Relaxed structures from a DFT study of Ta on Si's site at the 30° Shockley partial in Si (Fd-3m)

They can include metastable forms and reference structures, such as a clean host or a free molecule. Learned potentials proposed many of the starting structures, and made any amorphous part.

The defect in the perfect supercell (Si575Ta, charge +1), relaxed in r2SCAN:
576
Lattice="20.0042 -18.8602 0 20.0042 18.8602 0 0 0 15.3993" pbc="T T T"
Si 22.225 -15.719 0
Si 22.221 -13.362 0.001
Si 24.444 -12.578 0.007
Si 17.779 -10.215 -0.001
Si 24.43 -10.222 0.007
Si 20.002 -9.427 0.002
Si 26.647 -9.423 0.035
Si 13.334 -7.073 0
Si 20.003 -7.07 0.002
Si 26.665 -7.073 0.001
Si 8.887 -6.289 -0.001
Si 15.558 -6.287 0.001
Si 22.225 -6.283 0.003
Si 8.89 -3.932 0
Si 15.561 -3.93 0.001
Si 4.447 -3.145 -0.001
Si 11.113 -3.148 0.001
Si 17.783 -3.143 0.001
Si 4.445 -0.787 -0.001
Si 11.113 -0.792 0.003
Si 17.785 -0.785 0.003
Si 6.668 -0.004 0.001
Si 13.337 -0.01 0.005
Si 20.007 0.002 0
Si 13.339 2.346 0.01
Si 6.665 2.353 0.003
Si 20.007 2.359 0.003
Si 8.889 3.132 0.004
Si 15.562 3.129 0.013
Si 22.229 3.145 -0.001
Si 8.88 5.491 0.012
Si 15.57 5.485 0.026
Si 22.227 5.502 0.003
Si 11.114 6.248 0.006
Si 17.784 6.291 0.007
Si 11.097 8.602 0.037
Si 24.447 8.644 0.001
Si 17.777 8.65 0.003
Si 20.002 9.438 0.004
Si 19.991 11.795 0.004
Si 26.667 11.786 0
Si 15.534 12.573 0.008
Si 22.219 12.575 0.002
Si 22.229 14.933 -0.001
Si 13.389 9.329 0.087
Si 32.247 -3.971 1.848
Si 18.892 -15.717 1.921
Si 18.89 -13.359 1.923
Si 25.555 -13.365 1.931
Si 14.446 -12.575 1.92
Si 21.113 -12.573 1.926
Si 14.446 -10.217 1.922
Si 21.11 -10.216 1.927
Si 27.778 -10.228 1.939
Si 9.999 -9.431 1.922
Si 16.669 -9.429 1.924
Si 23.331 -9.427 1.933
Si 29.998 -9.428 1.95
Si 9.997 -7.074 1.925
Si 16.669 -7.072 1.925
Si 23.339 -7.07 1.926
Si 30.009 -7.076 1.93
Si 12.222 -6.288 1.925
Si 18.892 -6.284 1.927
Si 25.563 -6.287 1.929
Si 32.244 -6.332 1.945
Si 5.556 -3.931 1.925
Si 12.225 -3.931 1.926
Si 18.896 -3.927 1.925
Si 25.584 -3.931 1.906
Si 27.821 -3.167 1.882
Si 34.457 -3.152 1.904
Si 7.779 -3.146 1.925
Si 14.449 -3.147 1.927
Si 21.119 -3.141 1.922
Si 1.112 -0.785 1.921
Si 7.779 -0.789 1.926
Si 14.45 -0.79 1.93
Si 21.119 -0.783 1.924
Si 27.804 -0.808 1.897
Si 34.453 -0.792 1.906
Si 30.043 -0.071 1.853
Si 3.334 -0.002 1.924
Si 10.002 -0.005 1.927
Si 16.673 -0.003 1.931
Si 23.343 0.001 1.919
Si 36.675 -0.002 1.915
Si 30.024 2.309 1.887
Si 3.332 2.356 1.925
Si 10.001 2.353 1.931
Si 16.675 2.354 1.939
Si 23.341 2.359 1.923
Si 36.674 2.356 1.917
Si 5.554 3.139 1.928
Si 12.225 3.133 1.932
Si 18.895 3.147 1.929
Si 25.565 3.14 1.916
Si 32.23 3.137 1.91
Si 12.224 5.493 1.946
Si 18.894 5.505 1.934
Si 25.561 5.498 1.922
Si 32.228 5.496 1.917
Si 7.774 6.278 1.937
Si 14.448 6.268 1.945
Si 21.116 6.29 1.929
Si 27.784 6.285 1.917
Si 21.11 8.648 1.93
Si 27.781 8.643 1.922
Si 23.334 9.432 1.926
Si 16.693 9.454 1.935
Si 16.655 11.81 1.942
Si 23.33 11.789 1.928
Si 18.885 12.581 1.932
Si 25.555 12.572 1.926
Si 18.892 14.938 1.918
Si 21.116 15.719 1.922
Si 14.492 8.627 2.038
Si 20.003 -16.502 3.846
Si 22.226 -15.717 3.849
Si 15.558 -13.359 3.844
Si 17.78 -12.572 3.847
Si 11.111 -10.218 3.845
Si 17.78 -10.215 3.849
Si 13.334 -9.431 3.847
Si 13.335 -7.073 3.849
Si 8.891 -3.931 3.85
Si 22.238 -3.927 3.842
Si 28.906 -3.935 3.828
Si 35.564 -3.922 3.84
Si 31.132 -3.167 3.782
Si 4.445 -3.145 3.849
Si 24.465 -3.145 3.833
Si 4.445 -0.788 3.849
Si 24.46 -0.788 3.838
Si 31.128 -0.806 3.811
Si 37.786 -0.783 3.842
Si 0.001 0.001 3.846
Si 26.688 -0.012 3.826
Si 33.344 -0.004 3.83
Si 26.681 2.347 3.834
Si 33.342 2.355 3.836
Si 22.229 3.146 3.849
Si 28.907 3.12 3.813
Si 35.563 3.143 3.841
Si 28.9 5.484 3.83
Si 24.449 6.286 3.848
Si 31.117 6.285 3.84
Si 26.668 9.429 3.847
Si 22.225 14.933 3.848
Si 17.784 15.721 3.844
Si 22.224 -13.36 3.85
Si 24.446 -12.574 3.854
Si 24.448 -10.217 3.854
Si 20.002 -9.427 3.852
Si 26.67 -9.429 3.861
Si 20.006 -7.07 3.85
Si 26.676 -7.072 3.854
Si 8.884 -6.288 3.85
Si 15.558 -6.287 3.85
Si 22.229 -6.284 3.851
Si 28.9 -6.29 3.856
Si 15.561 -3.93 3.851
Si 11.114 -3.146 3.85
Si 17.784 -3.142 3.852
Si 11.114 -0.788 3.853
Si 17.785 -0.784 3.855
Si 6.668 -0.004 3.851
Si 13.337 -0.003 3.854
Si 20.007 0.004 3.85
Si 6.666 2.354 3.853
Si 13.337 2.355 3.859
Si 20.006 2.363 3.855
Si 8.889 3.137 3.856
Si 15.558 3.143 3.861
Si 8.887 5.494 3.861
Si 15.562 5.503 3.88
Si 22.225 5.504 3.854
Si 11.108 6.28 3.866
Si 17.782 6.293 3.86
Si 11.108 8.634 3.872
Si 24.444 8.644 3.852
Si 17.781 8.651 3.871
Si 13.319 9.445 3.907
Si 20.003 9.438 3.858
Si 13.336 11.796 3.909
Si 19.992 11.795 3.862
Si 26.663 11.786 3.852
Si 15.555 12.582 3.877
Si 22.218 12.575 3.855
Si 32.233 -3.924 5.729
Si 30.011 0.003 5.732
Si 30.009 2.358 5.748
Si 18.894 -15.713 5.771
Si 18.892 -13.356 5.772
Si 25.558 -13.361 5.778
Si 14.447 -12.571 5.769
Si 21.115 -12.571 5.775
Si 14.447 -10.214 5.771
Si 21.116 -10.214 5.776
Si 27.781 -10.217 5.784
Si 16.669 -9.428 5.773
Si 23.339 -9.426 5.778
Si 30 -9.424 5.79
Si 9.999 -7.074 5.773
Si 16.671 -7.071 5.774
Si 23.343 -7.069 5.776
Si 30.009 -7.067 5.789
Si 12.222 -6.288 5.774
Si 18.895 -6.285 5.775
Si 25.566 -6.284 5.778
Si 32.227 -6.278 5.849
Si 5.557 -3.932 5.773
Si 12.225 -3.931 5.775
Si 18.9 -3.927 5.773
Si 25.567 -3.927 5.763
Si 7.78 -3.146 5.774
Si 14.449 -3.145 5.775
Si 21.124 -3.141 5.769
Si 27.79 -3.145 5.753
Si 34.455 -3.135 5.762
Si 1.112 -0.784 5.771
Si 7.779 -0.789 5.775
Si 14.45 -0.787 5.778
Si 21.123 -0.784 5.771
Si 27.791 -0.788 5.757
Si 34.454 -0.779 5.76
Si 3.335 0 5.773
Si 10.002 -0.004 5.777
Si 16.671 0.003 5.78
Si 23.347 -0.001 5.765
Si 36.677 0.005 5.766
Si 3.333 2.357 5.774
Si 10.002 2.353 5.78
Si 16.671 2.363 5.787
Si 23.344 2.357 5.77
Si 36.675 2.362 5.767
Si 5.556 3.142 5.777
Si 12.224 3.14 5.783
Si 25.568 3.137 5.762
Si 32.231 3.146 5.759
Si 18.893 3.151 5.781
Si 12.223 5.497 5.79
Si 18.889 5.51 5.789
Si 25.564 5.496 5.769
Si 32.229 5.502 5.765
Si 7.776 6.287 5.782
Si 14.44 6.296 5.801
Si 21.113 6.292 5.781
Si 27.788 6.277 5.759
Si 27.783 8.637 5.767
Si 14.447 8.655 5.82
Si 21.108 8.65 5.786
Si 16.666 9.446 5.794
Si 23.333 9.432 5.779
Si 30.004 9.428 5.77
Si 16.658 11.801 5.807
Si 23.32 11.789 5.786
Si 18.883 12.581 5.791
Si 25.549 12.571 5.779
Si 18.892 14.938 5.772
Si 21.116 15.719 5.773
Si 31.112 -3.107 7.627
Si 20.006 -16.498 7.696
Si 22.228 -15.714 7.698
Si 15.56 -13.353 7.694
Si 22.226 -13.357 7.699
Si 17.782 -12.568 7.696
Si 24.448 -12.571 7.701
Si 11.112 -10.216 7.695
Si 17.782 -10.212 7.698
Si 24.451 -10.213 7.704
Si 13.335 -9.429 7.696
Si 20.005 -9.426 7.699
Si 26.673 -9.423 7.706
Si 13.335 -7.072 7.698
Si 20.007 -7.069 7.7
Si 26.68 -7.065 7.706
Si 8.887 -6.29 7.699
Si 15.559 -6.287 7.699
Si 22.23 -6.282 7.7
Si 28.903 -6.281 7.713
Si 8.89 -3.932 7.699
Si 15.562 -3.93 7.699
Si 22.233 -3.925 7.696
Si 28.902 -3.922 7.68
Si 35.562 -3.909 7.695
Si 4.449 -3.145 7.697
Si 11.113 -3.147 7.7
Si 17.785 -3.143 7.698
Si 24.456 -3.141 7.69
Si 4.446 -0.787 7.697
Si 11.114 -0.79 7.701
Si 17.787 -0.785 7.701
Si 24.456 -0.784 7.691
Si 31.117 -0.76 7.661
Si 37.789 -0.777 7.692
Si 0.004 0.005 7.695
Si 6.669 -0.002 7.7
Si 13.337 -0.005 7.703
Si 20.009 0.002 7.698
Si 26.68 -0.003 7.686
Si 33.344 0.014 7.681
Si 6.667 2.355 7.701
Si 13.338 2.353 7.705
Si 20.008 2.36 7.702
Si 26.677 2.355 7.689
Si 33.343 2.368 7.685
Si 8.889 3.141 7.703
Si 15.556 3.148 7.714
Si 22.232 3.144 7.697
Si 28.898 3.144 7.678
Si 35.566 3.152 7.691
Si 8.888 5.498 7.705
Si 15.555 5.511 7.723
Si 22.228 5.501 7.702
Si 28.896 5.5 7.688
Si 11.108 6.289 7.71
Si 17.775 6.302 7.718
Si 24.452 6.284 7.696
Si 31.118 6.288 7.691
Si 11.11 8.646 7.715
Si 24.447 8.642 7.7
Si 17.77 8.663 7.723
Si 19.996 9.442 7.714
Si 26.672 9.424 7.696
Si 13.314 9.476 7.729
Si 19.966 11.799 7.733
Si 26.668 11.782 7.699
Si 15.543 12.594 7.734
Si 22.203 12.575 7.715
Si 22.231 14.932 7.696
Si 17.784 15.727 7.695
Si 13.318 11.836 7.831
Si 32.213 -3.861 9.546
Si 18.898 -15.708 9.62
Si 18.894 -13.352 9.622
Si 25.559 -13.358 9.625
Si 14.448 -12.569 9.619
Si 21.117 -12.568 9.623
Si 14.447 -10.213 9.621
Si 21.115 -10.211 9.625
Si 27.792 -10.212 9.628
Si 10.001 -9.432 9.621
Si 16.67 -9.427 9.623
Si 23.337 -9.423 9.623
Si 30.011 -9.403 9.634
Si 9.999 -7.075 9.623
Si 16.671 -7.07 9.624
Si 23.342 -7.066 9.627
Si 30.03 -7.039 9.646
Si 12.223 -6.289 9.624
Si 18.893 -6.284 9.624
Si 25.565 -6.279 9.627
Si 5.557 -3.933 9.623
Si 12.226 -3.932 9.624
Si 18.896 -3.927 9.624
Si 25.569 -3.922 9.616
Si 7.779 -3.147 9.624
Si 14.45 -3.147 9.624
Si 21.119 -3.141 9.621
Si 27.795 -3.144 9.611
Si 34.455 -3.115 9.614
Si 1.115 -0.782 9.619
Si 7.779 -0.79 9.624
Si 14.451 -0.79 9.626
Si 21.12 -0.783 9.623
Si 27.792 -0.785 9.611
Si 34.459 -0.764 9.606
Si 3.337 0.001 9.621
Si 10.002 -0.006 9.626
Si 16.673 -0.003 9.626
Si 23.344 0 9.619
Si 30.009 0.014 9.593
Si 36.682 0.016 9.614
Si 3.335 2.36 9.623
Si 10 2.352 9.627
Si 16.675 2.355 9.63
Si 23.343 2.358 9.622
Si 30.008 2.367 9.604
Si 36.679 2.37 9.616
Si 5.557 3.144 9.624
Si 12.224 3.133 9.63
Si 18.895 3.145 9.628
Si 25.566 3.14 9.617
Si 32.231 3.151 9.611
Si 12.22 5.491 9.629
Si 18.894 5.504 9.632
Si 25.563 5.498 9.621
Si 32.229 5.506 9.616
Si 7.777 6.289 9.627
Si 21.117 6.289 9.628
Si 27.786 6.282 9.618
Si 21.111 8.647 9.632
Si 27.783 8.64 9.622
Si 14.463 8.661 9.614
Si 23.336 9.43 9.626
Si 23.331 11.788 9.629
Si 25.556 12.57 9.624
Si 18.905 14.942 9.614
Si 21.126 15.72 9.617
Si 14.434 6.292 9.656
Si 16.669 9.477 9.657
Si 16.57 11.837 9.711
Si 18.832 12.585 9.665
Si 32.228 -6.191 9.799
Si 20.02 -18.841 11.544
Si 20.012 -16.488 11.545
Si 22.234 -15.708 11.547
Si 15.56 -13.352 11.544
Si 22.227 -13.352 11.549
Si 17.783 -12.568 11.547
Si 24.45 -12.569 11.549
Si 11.112 -10.217 11.546
Si 17.781 -10.211 11.548
Si 13.335 -9.43 11.547
Si 20.004 -9.425 11.549
Si 26.661 -9.407 11.531
Si 13.335 -7.073 11.549
Si 20.004 -7.068 11.55
Si 8.887 -6.29 11.549
Si 15.558 -6.287 11.549
Si 22.226 -6.282 11.549
Si 8.89 -3.933 11.549
Si 15.561 -3.93 11.55
Si 22.231 -3.925 11.546
Si 28.923 -3.919 11.534
Si 35.626 -3.859 11.529
Si 4.446 -3.147 11.548
Si 11.114 -3.148 11.549
Si 17.784 -3.143 11.549
Si 24.455 -3.141 11.542
Si 31.137 -3.096 11.48
Si 4.443 -0.789 11.547
Si 24.456 -0.784 11.544
Si 31.122 -0.754 11.518
Si 37.806 -0.755 11.539
Si 6.666 -0.008 11.549
Si 20.008 0.001 11.549
Si 26.68 -0.004 11.539
Si 33.348 0.018 11.531
Si 6.661 2.349 11.55
Si 26.677 2.354 11.542
Si 33.345 2.371 11.536
Si 22.23 3.144 11.548
Si 28.901 3.136 11.539
Si 35.568 3.153 11.542
Si 28.897 5.495 11.544
Si 24.451 6.285 11.547
Si 31.118 6.286 11.543
Si 11.088 8.573 11.541
Si 13.344 9.411 11.549
Si 26.671 9.427 11.547
Si 26.668 11.785 11.549
Si 22.227 14.932 11.547
Si 17.829 15.758 11.532
Si 24.442 -10.212 11.551
Si 26.677 -7.052 11.56
Si 28.91 -6.287 11.568
Si 11.114 -0.791 11.55
Si 17.785 -0.786 11.552
Si 13.338 -0.01 11.551
Si 13.339 2.347 11.552
Si 20.007 2.359 11.552
Si 8.884 3.126 11.553
Si 15.56 3.134 11.556
Si 8.872 5.482 11.551
Si 15.566 5.492 11.56
Si 22.228 5.501 11.552
Si 11.102 6.23 11.565
Si 17.784 6.291 11.559
Si 17.778 8.649 11.563
Si 24.448 8.643 11.55
Si 20.001 9.437 11.557
Si 19.99 11.795 11.559
Si 22.218 12.575 11.552
Si 15.41 12.67 11.643
Si 33.031 -6.356 12.088
Si 32.392 -4.124 13.177
Si 34.489 -3.097 13.426
Si 18.899 -15.707 13.47
Si 18.894 -13.352 13.472
Si 25.546 -13.366 13.478
Si 14.447 -12.572 13.47
Si 21.117 -12.568 13.475
Si 14.446 -10.215 13.473
Si 21.113 -10.212 13.475
Si 27.677 -10.238 13.486
Si 10.001 -9.431 13.472
Si 16.669 -9.428 13.474
Si 23.335 -9.423 13.477
Si 9.999 -7.074 13.474
Si 16.669 -7.071 13.475
Si 23.334 -7.067 13.476
Si 30.084 -7.042 13.478
Si 12.223 -6.289 13.474
Si 18.892 -6.284 13.475
Si 25.555 -6.281 13.478
Si 5.556 -3.932 13.473
Si 12.225 -3.931 13.475
Si 18.896 -3.927 13.475
Si 25.57 -3.925 13.466
Si 27.799 -3.153 13.454
Si 7.779 -3.149 13.474
Si 14.449 -3.147 13.475
Si 21.119 -3.141 13.472
Si 1.113 -0.783 13.47
Si 7.777 -0.792 13.475
Si 14.45 -0.79 13.477
Si 21.12 -0.783 13.473
Si 27.796 -0.793 13.461
Si 34.468 -0.754 13.456
Si 3.336 -0.001 13.473
Si 10 -0.012 13.476
Si 16.672 -0.002 13.477
Si 23.343 0 13.469
Si 30.02 -0.013 13.456
Si 36.69 0.017 13.463
Si 9.997 2.344 13.478
Si 30.014 2.348 13.466
Si 3.331 2.357 13.474
Si 16.674 2.355 13.482
Si 23.341 2.358 13.472
Si 36.682 2.37 13.466
Si 5.555 3.136 13.476
Si 12.224 3.112 13.481
Si 18.895 3.144 13.478
Si 25.565 3.14 13.468
Si 32.232 3.144 13.464
Si 12.223 5.464 13.485
Si 18.895 5.502 13.482
Si 25.563 5.498 13.472
Si 32.229 5.501 13.469
Si 14.446 6.229 13.498
Si 7.772 6.264 13.481
Si 21.117 6.289 13.477
Si 27.786 6.283 13.469
Si 14.476 8.572 13.502
Si 21.113 8.647 13.479
Si 27.782 8.641 13.472
Si 9.912 9.331 13.473
Si 23.336 9.431 13.476
Si 16.666 9.457 13.479
Ta 12.229 10.46 13.48
Si 16.637 11.822 13.474
Si 23.33 11.788 13.476
Si 18.875 12.58 13.479
Si 25.555 12.571 13.474
Si 18.898 14.939 13.467
Si 21.12 15.719 13.473
Si 31.224 -3.332 15.207
Si 28.945 -3.969 15.346
Si 31.163 -0.914 15.314
Si 20.003 -16.502 15.396
Si 15.556 -13.362 15.395
Si 17.779 -12.573 15.397
Si 11.112 -10.216 15.396
Si 13.335 -9.43 15.397
Si 28.9 -6.33 15.386
Si 22.232 -3.926 15.397
Si 35.556 -3.92 15.37
Si 24.457 -3.143 15.391
Si 24.456 -0.785 15.393
Si 37.786 -0.784 15.39
Si 0.001 0 15.395
Si 26.682 -0.007 15.385
Si 33.343 -0.012 15.378
Si 33.338 2.349 15.387
Si 26.678 2.352 15.391
Si 28.901 3.136 15.387
Si 35.562 3.139 15.391
Si 28.897 5.495 15.394
Si 24.451 6.286 15.397
Si 31.118 6.286 15.393
Si 26.67 9.428 15.397
Si 13.295 11.813 15.357
Si 17.779 15.717 15.389
